Simulation summary

| formula | theory | remark | result |
|---|---|---|---|
| cleavage of adsorbed SiHBr3 into adsorbed SiBr3 and one H adatom on the Si-terminated (021) face of TiSi2 in the C49 structure (lattice constants ordered a < c < b) | harmonic transition-state theory on RPBE//rev-vdW-DF2 | the reactant is unbound in this method, so this means little | log10 of the forward rate constant in s⁻¹ (200 °C) 8.4; log10 of the forward rate constant in s⁻¹ (300 °C) 9.1; log10 of the forward rate constant in s⁻¹ (400 °C) 9.6 |
| the reaction Nb(N(CH3)2)2* → Nb(N(CH3)2)* + N(CH3)2* on Si-terminated NbSi2(10-12) | harmonic transition-state theory on RPBE//rev-vdW-DF2 | - | log10 of the forward rate constant in s⁻¹ (200 °C) 10.4; log10 of the forward rate constant in s⁻¹ (300 °C) 11.1; log10 of the forward rate constant in s⁻¹ (400 °C) 11.6; log10 of the backward rate constant in s⁻¹ (300 °C, per site at unit coverages) 7.2 |